With DFT (r2SCAN), we obtain for an O atom (bonded to 1 In, 1 Ga and 1 Zn at 1.81 to 2.10 Å) (the higher in coupling of 2 such) in low-density non-crystalline InGaZnO4 (mass density 5.53 g/cm³) (quenched sample no. 1, free of defects) (remark: such values missed their lab check; a learned potential made the glass) a C_Q(¹⁷O) of 5.02 MHz and an EFG asymmetry parameter η of 0.27.